Calculated properties

r2SCAN ΔSCF gives a magnesium-on-hafnium substitution neighboring a zirconium-on-hafnium substitution in monoclinic hafnium oxide (P21/c) (charge -2, atom: Mg with 7 O at 2.02 to 2.50 Å, part of the defect) (remark: such values missed their lab check, which had only other elements; the frozen core may make Mg's shifts 10 to 20% too large) a core-level Mg 2p binding-energy shift (relative to Mg on Hf's site at charge -2) of 0.04 eV, an initial-state part of the Mg 2p shift (relative to Mg on Hf's site at charge -2) of 0.05 eV and a final-state (screening) part of the Mg 2p shift (relative to Mg on Hf's site at charge -2) of -0.01 eV.

HSE06 ΔSCF on r2SCAN geometries gives a magnesium-on-silicon substitution neighboring a silicon-on-nitrogen antisite defect in β-silicon nitride (charge +1, on the N site with 3 Si at 1.73 Å, atom: Mg with 4 N at 2.05 to 2.52 Å and 2 Si at 2.50 to 2.51 Å, part of the defect) (remark: such values missed their lab check, which had only other elements; the frozen core may make Mg's shifts 10 to 20% too large) a core-level Mg 2p binding-energy shift (relative to Mg on Si's site at charge -2) of 3.83 eV.